With r2SCAN+rVV10, we obtain for a WS$_{2}$-on-WS$_{2}$-on-MoS$_{2}$ trilayer whose layers occupy AbA, BaB and AbA sites (stacking order: bottom → top, anions: uppercase, in-plane lattices: strained to match) (remark: not checked against measurements) an electron transfer into layer 2 from the underlying layer 1 of -1.00 ×10¹² cm⁻² and an electron transfer into layer 3 from the underlying layer 2 of 0.06 ×10¹² cm⁻².